third activated complex of the reaction in which HF splits the silicon–nitrogen bond of SiF3-N(CH3)2 (a cluster mimicking SiCN) in aqueous solution, 3 further explicit waters, etchant at 1 mol/L, associative path; at this point: Si-O forms; B3LYP-D4/C-PCM; Si–N distance to the leaving group 1.938 Å; absolute value of the imaginary frequency 91 1/cm; Si-O distance (forming bond) 2.923 Å; attack angle relative to the bond to the leaving group 71 deg
TS3 for Si–N cleavage in Si(NH2)(OH)2-NH2 (Si3N4 cluster model) by H2PO4⁻ in water, 3 further explicit waters, etchant at 1 mol/L, associative path; at this point: Si-N breaks; B3LYP-D4/C-PCM; Si–N distance to the leaving group 2.722 Å; absolute value of the imaginary frequency 110 1/cm
initial intermediate in the rupture of the Si-N bond of SiF3-N(SiH3)2, a molecular model of silicon nitride, by the HF2⁻ anion in water, 6 further explicit waters, etchant at 1 mol/L, associative path; at this point: adduct; B3LYP-D4/C-PCM; Si–N distance to the leaving group 1.731 Å
second transition structure in the reaction where the HF2⁻ anion cleaves the Si–N bond of Si(NH2)2(OH)–NHSiH3 (a molecular model of silicon nitride) in water, 2 further explicit waters, etchant at 1 mol/L, associative path; at this point: Si-F forms; B3LYP-D4/C-PCM; Si–N distance to the leaving group 1.761 Å; absolute value of the imaginary frequency 123 1/cm; Si-F distance (forming bond) 2.308 Å; attack angle relative to the bond to the leaving group 172 deg
the first intermediate in the aqueous cleavage of the Si-N bond of Si(OSiH3)3-NHSiH3 (a cluster model of silicon oxynitride) by HF2⁻ with NH4⁺, 3 further explicit waters, etchant at 1 mol/L, its parts already together, associative path; at this point: adduct; B3LYP-D4/C-PCM; Si–N distance to the leaving group 1.745 Å; new Si–F bond length 1.807 Å; ∠(new bond, bond to LG) 88 deg
the third transition state in the aqueous cleavage of the Si-N bond of Si(NH2)2(OH)-NHSiH3 (a cluster model of silicon nitride) by HF, 4 further explicit waters, etchant at 1 mol/L, associative path; at this point: 2 H transfers; B3LYP-D4/C-PCM; Si–N distance to the leaving group 1.962 Å; absolute value of the imaginary frequency 804 1/cm
second intermediate in the aqueous cleavage of the Si-N bond of Si(CH2SiH3)(OH)2-NHSiH3 (a cluster model of SiCN) by F⁻ with NH4⁺, 3 further explicit waters, etchant at 1 mol/L, its parts already together, associative path; at this point: adduct; B3LYP-D4/C-PCM; Si–N distance to the leaving group 2.087 Å; new Si–F bond length 1.737 Å; ∠(new bond, bond to LG) 176 deg
intermediate minimum on the reaction profile for Si–N scission by HF2⁻ in the water-solvated SiBN model cluster Si(NH2)3-NHBH2, 3 further explicit waters, etchant at 1 mol/L, associative path; at this point: adduct; B3LYP-D4/C-PCM; Si–N distance to the leaving group 1.834 Å; new Si–F bond length 1.935 Å; ∠(new bond, bond to LG) 179 deg
intermediate in the aqueous cleavage of the Si-N bond of Si(NH2)(OH)2-NH2 (a cluster model of silicon nitride) by H3PO4 with H3O⁺, 3 further explicit waters, etchant at 1 mol/L, its parts already together, associative path; at this point: adduct; B3LYP-D4/C-PCM; Si–N distance to the leaving group 1.939 Å
the second transition state in the aqueous cleavage of the Si-N bond of SiF3-N(SiH3)2 (a cluster model of silicon nitride) by OH⁻, no further explicit waters, etchant at 1 mol/L, associative path; at this point: Si-N breaks and H transfer; B3LYP-D4/C-PCM; Si–N distance to the leaving group 2.636 Å; absolute value of the imaginary frequency 228 1/cm
the second intermediate in the aqueous cleavage of the Si-N bond of Si(CH3)(OH)2-NHSiH3 (a cluster model of SiCN) by HF2⁻ with NH4⁺, 3 further explicit waters, etchant at 1 mol/L, its parts already together, associative path; at this point: adduct; B3LYP-D4/C-PCM; Si–N distance to the leaving group 2.173 Å; new Si–F bond length 1.700 Å; ∠(new bond, bond to LG) 175 deg
fourth intermediate in the aqueous cleavage of the Si-N bond of Si(NH2)2(OH)-NHSiH3 (a cluster model of silicon nitride) by HF, 2 further explicit waters, etchant at 1 mol/L, associative path; at this point: adduct; B3LYP-D4/C-PCM; Si–N distance to the leaving group 1.785 Å; new Si–F bond length 1.747 Å; ∠(new bond, bond to LG) 180 deg